Calculated properties

compound; system; method; remark; core-level C 1s binding-energy shift (relative to C bonded to H, 2 C and Mg in gaseous MgCp2) [eV]
α-cristobalite SiO₂(101) slab with single (Q3) silanols at a coverage of 4.9 nm⁻²; "C atom (in C5H5Mg; bonded to H, 2 C and Mg; one of 5 alike) of the adsorbed product of the step O-H* + MgCp2 → O-Mg(C5H5)* + CpH, 0.61 nm⁻² coverage"; PBEsol ΔSCF on r2SCAN+rVV10 geometries; "not checked against measurements; the product may have lower forms"; -0.40